First-principles data

crystal & case & functional & remark & smallest interatomic distance between non-bonded adsorbate N and surface Zn atoms [Å] & largest change in F-N bond length on adsorption [Å] \\
\hline
NF3/wz-ZnO(10-10), hydroxylated (terminal OH: 3.0 nm⁻², bridging OH: 3.0 nm⁻², H2O: 3.0 nm⁻²) & coverage 0.75 per nm², intact & r2SCAN+rVV10 & at best metastable, as a reacted form is lower in r2SCAN+rVV10 & 3.17 & -0.009 \\